Q: What does rev-vdW-DF2 give for the reaction HfH(cyclo[CCHCHCHCH])(NH)Cl* → HfH(NH)Cl* + cyclo[CCHCHCHCH]* on Hf/N-terminated HfN(100) (remark: the saddle has no imaginary mode on a rigid slab; an earlier saddle may be higher)?
A: The Hf-C distance in the transition state (breaking bond) is 3.21 Å, the net Bader charge on the adsorbate in the transition state is -1.75 e and the zero-point correction to the forward barrier is -0.03 eV.